Au3Na2RbSb2 [R-3m, no. 166] was studied in LDA, where its formation energy equals -0.4 eV/atom.
Within HSE06, As4Mg [P21/c, no. 14] is found to have a formation energy of -0.3 eV/atom. Experimentally, As4Mg (P41212) has a formation enthalpy of -126 kJ/mol (298 K).
AlTi2 [P63/mmc, no. 194] was studied in r2SCAN, where its formation energy equals -0.4 eV/atom.
Ge3Hf2Ni4SiTi2 [Cm, no. 8] was studied in mBEEF (remark: doubtful: it includes the strain energy of another functional's geometry), where its formation energy equals -0.8 eV/atom.